Calculated properties

We ran PBE on a Mg_Ti center (next to 10 Pd and 4 Ti) in Ti3Pd5 (space group #123) (1 in 12) and found that its DOS near EF (about ±0.4 eV) is 0.788 states/eV per atom. When a 2D slab of Ga2SeS (space group #186) (1 layer) is calculated with PBE+D3(BJ) (remark: doubtful), the IP is 6.2 eV. When the (11-20) face of Al3PAs2 (space group #156) (4.0 Å film) is calculated with r2SCAN (remark: doubtful: it includes the strain energy of another functional's geometry), the E_surf is 0.7 J/m². When Ga3AsSb2 (space group P3m1) is calculated with r2SCAN (remark: doubtful), the DOS near EF (about ±0.4 eV) is 0.026 states/eV per atom. When a Sb_Ge center in Pt2GeSi (space group #26) (1 in 8) is calculated with PBEsol, the cell parameter a is 3.686 Å, the lattice parameter b is 6.034 Å, the c lattice constant is 5.698 Å, the mean dopant–neighbour distance over the 8 closest atoms is 2.755 Å and the change in average atomic volume is 1.831 %. We ran RPBE on the (11-20) face of 4H-zinc(II) sulfide (7.7 Å film) (remark: doubtful: it includes the strain energy of another functional's geometry) and found that its E_surf is 0.4 J/m². When a 2D slab of chromium phosphorus tetrasulfide (CrPS4) (space group #12) (1 layer) is calculated with rev-vdW-DF2, the IP is 5.9 eV. We ran LDA on the (001) face of Ru2Pt (space group #71) (12.4 Å film) (remark: doubtful: it includes the strain energy of another functional's geometry) and found that its E_surf is 3.9 J/m². We ran r2SCAN+rVV10 on the (001) face of HfZr2CN2 (space group #71) (14.7 Å film) and found that its work function φ is 2.5 eV. When the (001) face of Li4NF (space group #88) (7.4 Å film) is calculated with PBEsol+D3, the E_vac − E_CBM is 0.9 eV. We ran LDA on a neutral Ge_Si center in Mg2GeSiN4 (space group #4) (32-atom cell, from the pure elements) and found that its energy of formation is 2.5 eV. When a sheet of 3R-MoS2 (space group R3m) (3 layers) is calculated with HSE06@PBE (remark: doubtful), the E_vac − E_CBM is 4.0 eV. In the lab, MoS2 (P63/mmc) shows an electron affinity of 4 eV. When Sc4InN5 (space group #166) is calculated with PET-OMat-S (machine-learned potential), the bulk modulus is 186 GPa. We ran PBE on a thin film exposing the (110) face of WGeSi (about 14 Å thick, with Ti for the outermost Ge) and found that its work function φ is 4.5 eV. When the (010) surface of YScO3 (space group P21/m) (3.7 Å film) is calculated with r2SCAN, the E_vac − E_CBM is 1.4 eV. When SiGeCO6 (space group #3) is calculated with PBE, the crystal density is 3.080 g/cm^3, the average nearest-neighbour interatomic distance is 1.504 Å, the cell parameter a is 4.858 Å, the lattice parameter b is 5.383 Å, the c lattice constant is 4.874 Å and the conventional unit-cell parameter β is 118.0 deg. We ran r2SCAN on CsKPdBr4 (space group #47) and found that its bulk modulus is 11 GPa. We ran PBEsol on Sc3In2N5 (space group #71) and found that its E_f is -1.2 eV/atom. We ran PBEsol on LiFe6Ge4 (space group R-3m) and found that its DOS near EF (about ±0.4 eV) is 0.738 states/eV per atom and its highest spin moment of any atom is 1.859 μ_B. We ran PBEsol on a N_O center (next to 1 Hf and 2 Ti) in HfGeZrTiO8 (space group #6) (12.5% N) and found that its cell parameter a is 4.692 Å, its lattice parameter b is 3.109 Å, its c lattice constant is 9.419 Å, its mean dopant–neighbour distance over the 3 closest atoms is 2.068 Å and its change in average atomic volume is 1.578 %. We ran r2SCAN+D3(BJ) on the (100) face of Ti3MoSi2C6 (space group #5) (4.8 Å film) and found that its work function φ is 4.2 eV. We ran PBEsol on Ga4AlAs5 (space group #82) and found that its effective mass of electrons is 0.04 m₀. When 2H-gallium monoarsenide is calculated with HSE06+D4, the theoretical VBM–CBM gap is 1.4 eV. Experiment gives GaAs (ZnS type, F-43m) a band gap of 1.35 eV (298 K). We ran MACE-MPA-0 (machine-learned potential) on cobalt ferrite (CoFe2O4) (space group #227) and found that its cell volume per atom is 11 Å³ per atom.